DFT results

According to r2SCAN+rVV10 shifted to the HSE06 gap, Tl3ErBi2S6 [C2/m] has an index of refraction along b at a wavelength of 589 nm of 3.77, a RI at 589 nm (48° from the c axis) of 3.78 and a refractive index at 589 nm for light polarized at 31° to a of 3.81.

At the r2SCAN+rVV10 level, SrPb3Br8 [R-3m] shows a calculated spin-orbit-corrected direct band-gap energy of 2.79 eV.

According to r2SCAN+rVV10, AgInUTe3 [Cmcm] has a formation energy of -0.6 eV atom⁻¹.

According to HSE06, Cs3Zn(NO3)I4 [Pnma] has a calculated Eg (direct) of 4.47 eV, a calculated SOC-corrected band gap of 4.18 eV and a calculated spin-orbit-corrected direct band-gap energy of 4.18 eV.